r2SCAN run on Rh self-diffusion along the Σ9 (114)[1-10] symmetric tilt grain boundary in fcc Rh (remark: this method missed its lab check) finished: formation energy of the Rh vacancy = 1.32 eV, formation energy of the Rh self-interstitial = 2.98 eV